Simulation summary

Crystal	Case	Theory	Remark	Result
loss of one H atom from adsorbed CH<sub>2</sub>CHCH<sub>2</sub> to the surface, forming CH<sub>2</sub>CCH<sub>2</sub>* and H*, on Si-terminated NiSi<sub>2</sub>(111)	-	rev-vdW-DF2	not checked against measurements	ΔE<sub>r</sub> (each adsorbed species calculated separately) 0.18 eV
(1,3-cyclohexadiene)(methylcyclopentadienyl)iridium adsorbed on Ir(111), with a quarter layer of O in fcc hollows (2×2)	molecularly adsorbed at 0.98 per nm²	r²SCAN+rVV10	-	shortest adsorbate–surface C–Ir distance 2.11 Å; maximum adsorption-induced C–H bond length change 0.159 Å; maximum adsorption-induced Ir–C bond length change 0.108 Å; largest change in d(C–C) from the free to the adsorbed molecule 0.054 Å